Σ17 (410)[001] symmetric tilt grain boundary in fcc Cu, laterally clamped tension normal to the boundary at 0 K, bicrystal with 54 sites, least width 3.6 Å, boundary spacing 12 Å, 450 eV energy cutoff, clean bicrystal length as gauge length, tension counted positive | DFT-PBEsol (remark: not fully relaxed) | tensile stress at 15% strain: 11.0 GPa